DFT results

| Compound | Symmetry | Case | Theory | Remark | Result | lab value |
|---|---|---|---|---|---|---|
| TiO2(B) | - | [001] axis strained by +3.6%, remaining dimensions unchanged | GGA-PBE | doubtful | hole conductivity effective mass (directional harmonic mean) 3.889 m_0 | unstrained TiO2 (anatase, I41/amd): hole mass 0.8 m_e |
| Mg4GeSiO8 | P3m1 | - | GLLB-SC | - | hole conductivity effective mass (directional harmonic mean) 5.675 m_0 | - |
| cubic ordered Si0.625Ge0.375 | P-43m | (111) in-plane biaxial strain of -2.4% | GGA-PBE | doubtful: the gap is so narrow that the bands may be inverted | hole conductivity effective mass (directional harmonic mean) 0.186 m_0 | - |
| HfSiO4 | Fmmm | - | GGA-PBEsol | doubtful | hole conductivity effective mass (directional harmonic mean) 1.773 m_0 | - |
| cubic Cl5 F3 Mg4 | P-43m | - | r²SCAN | doubtful | hole conductivity effective mass (directional harmonic mean) 0.785 m_0 | - |
| monoclinic La1 O4 Ta1 | P2/c | - | TPSS | - | hole conductivity effective mass (directional harmonic mean) 1.906 m_0 | - |
| orthorhombic Al3 As2 P1 | Imm2 | - | DFT-LDA | - | hole conductivity effective mass (directional harmonic mean) 0.272 m_0; isotropic shear modulus μ (Hill approximation) 42.85 GPa; polycrystalline Young's modulus (Hill) 109.0 GPa; Voigt-Reuss-Hill Poisson ratio ν_VRH 0.273; calculated Vickers hardness (empirical relation) 6.470 GPa | - |
| tetragonal Ca2 O6 Sb1 Sc1 | I4/m | - | WC | doubtful | hole conductivity effective mass (directional harmonic mean) 2.033 m_0 | - |